Computed values

At the r2SCAN+rVV10 level, the band of the bend of OH bonded to Hf and Si (mixed with the Hf-O stretch of OH bonded to Hf; the lower in wavenumber of 2 such; one mode per cell) at the reacting site after the step Hf-O-H* + InMe3 → Hf-O-InMe2* + CH4 (earlier: HfCl4 binds at O-H and loses Cl as HCl, then H2O replaces the grafted group's Cl with OH, releasing HCl (three times)) on α-cristobalite SiO$_2$(101) slab bearing 4.9 single silanols (≡Si-OH) per square nanometer of surface (cell area 1.6 nm²) (remark: the product may have lower forms; less sure, as it couples to atoms that were held) shows a contribution of the assigned motion to the band of 45 %. At the r2SCAN+rVV10 level, the band of the in-plane vibration of H bonded to three Ir (mixed with the rock of CH2 bonded to two Ir; the higher in wavenumber of 2 such; one mode per cell) at the reacting site after the step Me* → CH2* + H* (earlier: Me is adsorbed alone) on clean Ir(111) surface (cell area 1.0 nm²) (remark: other bonds also changed, which the equation doesn't show; the product may have lower forms) shows a contribution of the assigned motion to the band of 71 %. At the r2SCAN+rVV10 level, the band of the twist of NH2 bonded to Hf and Si (mixed with the wag of NH2 bonded to Hf and Si; one mode per cell) at the reacting site after the step N-H* + HfCl4 → N-HfCl3* + HCl on β-Si$_3$N$_4$(10$\bar{1}$0) surface terminated with 4.5 NH$_2$ and 4.5 NH per nm² (cell area 1.3 nm²) (remark: the product may have lower forms) shows a contribution of the assigned motion to the band of 47 %. At the r2SCAN+rVV10 level, the band of the rock of CH3 bonded to N (mixed with the antisymmetric N-C stretch of CH3 bonded to N; the lower in wavenumber of 2 such; 3 modes per cell) at the reacting site after the step SiMe3(NMe2) → SiMe3* + NMe2* on bare ($\bar{1}$11) surface of monoclinic HfO$_2$ (cell area 1.3 nm²) (remark: the product may have lower forms) shows a contribution of the assigned motion to the band of 73 %. According to r2SCAN+rVV10, the band of the skeletal bend at CH bonded to two C and Ru (mixed with the skeletal bend at Ru bonded to two C and 9 Ru; bend of CH bonded to two C and Ru; the higher in wavenumber of 2 such; one mode per cell) at the reacting site before the step C5H5* → C5H4* + H* (earlier: Cp is adsorbed alone) on clean Ru(0001) surface (cell area 1.0 nm²) has a contribution of the assigned motion to the band of 55 %. At the r2SCAN+rVV10 level, the band of the wag of CH2 bonded to C and Ru (2 modes per cell) at the reacting site after the step Ru(dmbd)(CO)3 → Ru(dmbd)(CO)2* + CO* (dmbd = 2,3-dimethylbutadiene) on clean Al(111) surface (cell area 1.1 nm²) (remark: the product may have lower forms) shows a contribution of the assigned motion to the band of 77 %. At the r2SCAN+rVV10 level, the band of the bend of NH bonded to C and two Mo (mixed with the bend of CH bonded to two C and two Mo; the highest in wavenumber of 3 such; one mode per cell) at the reacting site after the step aniline → NHPh* + H* (aniline dissociates at a bond to H) on clean Mo(110) surface (cell area 1.1 nm²) (remark: the product may have lower forms) shows a contribution of the assigned motion to the band of 57 %. According to r2SCAN+rVV10, the band of the twist of NH2 bonded to N and Rh (mixed with the rock of NH2 bonded to N and Rh; one mode per cell) at the reacting site after the step N2H4 → NHNH2* + H* (N2H4 dissociates at a bond to H) on clean Rh(111) surface (cell area 1.0 nm²) (remark: the product may have lower forms) has a contribution of the assigned motion to the band of 69 %. According to r2SCAN+rVV10, the band of the rock of CH3 bonded to C (mixed with the C-C stretch of CH3 bonded to C; N-C stretch of CH2 bonded to C and N; the 2nd highest in wavenumber of 3 such; one mode per cell) at the reacting site after the step O-H* + Hf(NEtMe)4 → O-Hf(NEtMe)3* + HNEtMe on Si(100)-(2×1) surface made up of H–Si–Si–OH dimers with all OH groups on one side of the row (cell area 1.2 nm²) (remark: the product may have lower forms) has a contribution of the assigned motion to the band of 21 %. According to r2SCAN+rVV10, the band of the rock of NH2 bonded to Al (mixed with the Al-N stretch of NH2 bonded to Al; the lower in wavenumber of 2 such; 2 modes per cell) at the reacting site before the step N-H* + N-Hf(NH2)3* → (N)2Hf(NH2)2* + NH3 (earlier: HfCl4 binds at N-H and loses Cl as HCl, then NH3 replaces the grafted group's Cl with NH2, releasing HCl (three times)) on AlN(10-10), with one NH2 on each top Al and one H on each top N (0.9 nm² cell) has a contribution of the assigned motion to the band of 47 %. At the r2SCAN+rVV10 level, the band of the rock of CH3 bonded to N (the 2nd highest in wavenumber of 4 such; one mode per cell) at the reacting site after the step SiMe2(NMe2)2 → SiMe2(NMe2)* + NMe2* on Al$_2$O$_3$(0001) (α phase, bare surface) (cell area 1.4 nm²) (remark: other bonds also changed, which the equation doesn't show; the product may have lower forms) shows a contribution of the assigned motion to the band of 75 %. According to r2SCAN+rVV10, the band of the symmetric La-O stretch of OH bonded to Hf and two La (mixed with the skeletal bend at Hf bonded to three Cl and three O; one mode per cell) at the reacting site after the step O-H* + HfCl4 → O-HfCl3* + HCl on (0001)-oriented hexagonal La$_2$O$_3$ with a hydroxylated surface (OH coverage: 10.0 nm⁻²) (cell area 1.2 nm²) (remark: one of several forms of this termination; the product may have lower forms; less sure, as it couples to atoms that were held) has a contribution of the assigned motion to the band of 26 %.